Compound; Case; Method; Remark; N 1s core-electron binding energy shift (ΔCEBE) relative to N coordinated by 2 C and one Hf in the free TDMAH molecule [eV]
GaAs(110) fully covered with Ga-OH and As-H groups (one OH per top Ga, one H per top As); "N atom (in C6H18HfN3; bonded to 2 C and Hf; accepting an H bond from O; one of 3 alike) of the adsorbed product of the step O-H* + Hf(NMe2)4 → O-Hf(NMe2)3* + HNMe2, adsorbed at a surface density of 0.74 × 10¹⁴ per cm²"; PBEsol ΔSCF on r²SCAN+rVV10 geometries; "not checked against measurements; the surface is metastable, as it has a lower form; the product may have lower forms"; -0.58